Calculated properties

A V<sub>Sn</sub><sup>0</sup> center in ordered Si<sub>0.5</sub>Ge<sub>0.375</sub>Sn<sub>0.125</sub> [Cmm2] (32-atom simulation cell, with respect to the elemental phases) was studied in rev-vdW-DF2 (remark: doubtful: it includes the strain energy of another functional's geometry), where its formation energy equals 2.1 eV.
Within r2SCAN, a Nb<sub>Hf</sub><sup>0</sup> center (site 1 of 2) in Hf<sub>2</sub>NbO<sub>8</sub>Ti [Cmm2] (24-site supercell) is found to have a density of states within about 0.4 eV of the Fermi level of 0.250 states/eV per atom, a spin polarisation near the Fermi level of 44.00 %, a net spin moment of the cell of 1 μB and a largest spin moment on one atom of 0.406 μB.
Within HSE06, AsGePZn (010) [Cc] (d<sub>slab</sub> = 3.9 Å) is found to have a surface energy of 0.6 J/m2.
CoCuNi (100) [P4/nmm] (d<sub>slab</sub> = 4.9 Å) was studied in PBEsol, where its mean distance to the nearest neighbour equals 2.381 Å, its distance between the film's outermost nuclei equals 3.604 Å and its shortest distance between two atoms equals 2.340 Å.
An Al<sub>Co</sub> center (next to 12 Co) in Cr23C6-type B<sub>6</sub>Co<sub>23</sub> (substitution level 1/23) was studied in PBEsol, where its lattice constant a equals 10.29 Å, its mean distance from the doped site to its 12 nearest neighbours equals 2.481 Å and its change in volume per atom equals 0.575 %.
Within r2SCAN+D3(BJ), a sheet of VSn2S2Se4 [Cm] (2 layers) is found to have a work function of 5.9 eV.
Au<sub>4</sub>Ga<sub>2</sub>Y<sub>3</sub> [C2/m] was studied in PBEsol, where its elastic Debye temperature equals 244.1 K.
The (010) surface of Cd2HgSeTe2 [Cmc21] (7.8 Å film) was studied in PBEsol+D3, where its electron affinity equals 4.1 eV.
Within LDA, a V<sub>Ag</sub><sup>0</sup> center (next to 11 Ag and 1 Cr) in Ag<sub>8</sub>Cr [I4/mmm] (27-site supercell) (remark: doubtful) is found to have a spin polarisation near the Fermi level of -1.38 %.
W substituting for Al in YAlO3 [Pnma] (1 in 8) was studied in SCAN (remark: doubtful: differences from other cells or methods may come from unequal k-meshes, smearings or other settings), where its largest spin moment on one atom equals 2.072 μB.
Within rev-vdW-DF2, GaAlSb2 [C222] is found to have a formation energy of 0.0 eV/atom.
Within LDA, PtSe<sub>2</sub>TaTe<sub>2</sub> [Pm] (remark: doubtful: it includes the strain energy of another functional's geometry) is found to have a formation energy of -0.4 eV/atom.
An As<sub>S</sub> center in stannite Ag<sub>2</sub>CdS<sub>4</sub>Sn (substitution level 1/16) was studied in HSE06 (remark: doubtful: it includes the strain energy of another functional's geometry), where its substitution energy equals 1.7 eV.
BiCu<sub>3</sub>S<sub>4</sub> (010) [Pmn2<sub>1</sub>] (d<sub>slab</sub> = 13.0 Å) was studied in r2SCAN, where its work function equals 4.9 eV.
Within r2SCAN, a P<sub>N</sub> center (4-fold site) in Hf<sub>4</sub>N<sub>5</sub> [I4/m] (substitution level 1/20) is found to have a lattice constant a of 7.252 Å, a lattice constant c of 4.417 Å, a mean distance from the doped site to its 4 nearest neighbours of 2.437 Å and a change in volume per atom of 2.817 %.
A Ti<sub>Mn</sub> center in Mn<sub>2</sub>W [Fd-3m] (substitution level 1/16) was studied in r2SCAN+rVV10, where its density of states within about 0.4 eV of the Fermi level equals 1.239 states/eV per atom.